crystal & system & method & remark & result \\
\hline
a-InGaZnO$_{4}$ & In atom (bonded to 4 O; to 5 O without the defect; 1.69 Å from the defect) at an O vacancy (charge +2; the missing O was bonded to 1 In, 1 Ga and 1 Zn; nearest metals In at 1.7 Å, Zn at 2.1 Å, Zn at 3.0 Å, Ga at 3.1 Å and Ga at 3.4 Å) & HSE06 on r²SCAN geometries & such values missed their lab check, which had only other elements; a learned potential made the glass; includes a lasting rearrangement of the glass & quadrupole coupling C_Q of ¹¹⁵In -349 MHz \\
amorphous In2O3 & In atom (bonded to 5 O at 2.09 to 2.17 Å) (the lower in coupling of 2 such), defect-free, quenched sample 3 & r²SCAN with semicore states & such values missed their lab check, which had only other elements; a learned potential made the glass & quadrupole coupling C_Q of ¹¹⁵In 147 MHz \\
amorphous In-Ga-Zn-O (In:Ga:Zn = 2:1:1) & In atom (with a share of the trapped electrons; neighbours O at 2.08, 2.09 and 2.17 Å; nearest metal Zn at 2.86 Å; 1.47 Å from the defect) at an O vacancy (charge 0; the missing O was bonded to 1 In, 1 Ga and 2 Zn; nearest metals In at 1.5 Å, Ga at 1.8 Å, Zn at 1.8 Å, Zn at 2.8 Å and Ga at 3.7 Å) & LAK on r²SCAN geometries & such values missed their lab check, which had only other elements; a learned potential made the glass & quadrupole coupling C_Q of ¹¹⁵In 287 MHz; field-gradient asymmetry η 0.53 \\